Computed values

K₁₃Na₂Te (space group P3̄m1)
functional: DFT-r2SCAN
volumetric mass density: 1.00 g/cm³
cohesive energy (E_coh): 1.15 eV/atom

GaAl₃Se₆ (space group P3)
functional: DFT-r2SCAN
volumetric mass density: 3.16 g/cm³
E_hull (compound itself excluded from the hull): 13 meV/atom
cohesive energy (E_coh): 3.79 eV/atom

Mg₃TiVN₅ (space group P2₁)
functional: DFT-r2SCAN
volumetric mass density: 3.30 g/cm³
E_hull (compound itself excluded from the hull): 32 meV/atom
cohesive energy (E_coh): 5.13 eV/atom

NO₂F (space group Cmc2₁)
functional: r²SCAN+rVV10
volumetric mass density: 2.09 g/cm³
E_hull (compound itself excluded from the hull): -136 meV/atom
cohesive energy (E_coh): 3.35 eV/atom
experimental value: NO2F (solid): density = 1.92 g/cm³

FeNi7 (space group Fm-3m)
functional: DFT-r2SCAN
volumetric mass density: 9.07 g/cm³
E_hull (compound itself excluded from the hull): 17 meV/atom
cohesive energy (E_coh): 4.71 eV/atom
density of states at the Fermi level: 0.85 per eV per atom

Be₂SiO₄ (space group I4̄2d)
functional: DFT-r2SCAN
volumetric mass density: 3.21 g/cm³
E_hull (compound itself excluded from the hull): 75 meV/atom
cohesive energy (E_coh): 6.29 eV/atom
experimental value: Be2SiO4 (phenakite, R-3): density = 2.99 g/cm³ (mineral specific gravity)

CrKr2F10 (space group R-3m)
functional: r²SCAN+rVV10
volumetric mass density: 2.14 g/cm³
E_hull (compound itself excluded from the hull): 78 meV/atom
cohesive energy (E_coh): 2.11 eV/atom

Ba₂HgTaO₆ (space group Fm3̄m)
functional: DFT-r2SCAN
volumetric mass density: 8.33 g/cm³
E_hull (compound itself excluded from the hull): 92 meV/atom
cohesive energy (E_coh): 5.41 eV/atom
density of states at the Fermi level: 0.30 per eV per atom

BaCaPH (space group R3m)
functional: r²SCAN+rVV10
volumetric mass density: 3.29 g/cm³
E_hull (compound itself excluded from the hull): 152 meV/atom
cohesive energy (E_coh): 3.53 eV/atom

ScTaB₄ (space group Immm)
functional: DFT-r2SCAN
volumetric mass density: 7.96 g/cm³
E_hull (compound itself excluded from the hull): -23 meV/atom
cohesive energy (E_coh): 7.07 eV/atom
density of states at the Fermi level: 0.11 per eV per atom

Y2TiNb3N8 (space group Cm)
functional: DFT-r2SCAN
volumetric mass density: 6.33 g/cm³
E_hull (compound itself excluded from the hull): -2 meV/atom
cohesive energy (E_coh): 6.56 eV/atom
density of states at the Fermi level: 0.08 per eV per atom

NaAgCd2B2S6 (space group P1)
functional: r²SCAN+rVV10
volumetric mass density: 3.99 g/cm³
cohesive energy (E_coh): 3.81 eV/atom

LiFe3Te4 (space group P-43m)
functional: DFT-r2SCAN
volumetric mass density: 4.97 g/cm³
E_hull (compound itself excluded from the hull): 126 meV/atom
cohesive energy (E_coh): 3.28 eV/atom

CaAgBiTe₃ (space group P3m1)
functional: r²SCAN+rVV10
volumetric mass density: 6.69 g/cm³
cohesive energy (E_coh): 3.29 eV/atom

BaNd₃CuTe₄ (space group R3m)
functional: DFT-r2SCAN
volumetric mass density: 6.56 g/cm³
E_hull (compound itself excluded from the hull): 214 meV/atom
density of states at the Fermi level: 0.42 per eV per atom

Tb6IrSe5 (space group C2/m)
functional: DFT-r2SCAN
volumetric mass density: 8.61 g/cm³
density of states at the Fermi level: 0.57 per eV per atom

GaAlF₆ (space group P312)
functional: DFT-r2SCAN
volumetric mass density: 4.26 g/cm³
E_hull (compound itself excluded from the hull): 38 meV/atom
cohesive energy (E_coh): 4.81 eV/atom

Sr₂₁La₆O₂₆ (space group I4/mmm)
functional: DFT-r2SCAN
volumetric mass density: 5.51 g/cm³
E_hull (compound itself excluded from the hull): 76 meV/atom
cohesive energy (E_coh): 5.43 eV/atom
density of states at the Fermi level: 0.20 per eV per atom

ScTeS (space group P1̄)
functional: DFT-r2SCAN
volumetric mass density: 4.31 g/cm³
E_hull (compound itself excluded from the hull): 129 meV/atom
cohesive energy (E_coh): 4.58 eV/atom

MgSc3CrZr3N8 (space group Pmmm)
functional: DFT-r2SCAN
volumetric mass density: 5.49 g/cm³
E_hull (compound itself excluded from the hull): 28 meV/atom
cohesive energy (E_coh): 6.36 eV/atom
density of states at the Fermi level: 0.17 per eV per atom

Sn₄Bi (space group R3̄m)
functional: DFT-r2SCAN
volumetric mass density: 7.63 g/cm³
E_hull (compound itself excluded from the hull): 125 meV/atom
cohesive energy (E_coh): 2.94 eV/atom
density of states at the Fermi level: 0.48 per eV per atom

Hf2Pt4InSn (space group P-3m1)
functional: DFT-r2SCAN
volumetric mass density: 15.36 g/cm³
E_hull (compound itself excluded from the hull): 112 meV/atom
cohesive energy (E_coh): 6.06 eV/atom
density of states at the Fermi level: 0.17 per eV per atom

CoNiBe₂ (space group P4/mmm)
functional: r²SCAN+rVV10
volumetric mass density: 6.63 g/cm³
E_hull (compound itself excluded from the hull): 1 meV/atom
cohesive energy (E_coh): 4.76 eV/atom
density of states at the Fermi level: 0.39 per eV per atom

BiIn₄Te₃ (space group Pm3̄m)
functional: r²SCAN+rVV10
volumetric mass density: 7.35 g/cm³
E_hull (compound itself excluded from the hull): 29 meV/atom
cohesive energy (E_coh): 2.89 eV/atom
density of states at the Fermi level: 0.36 per eV per atom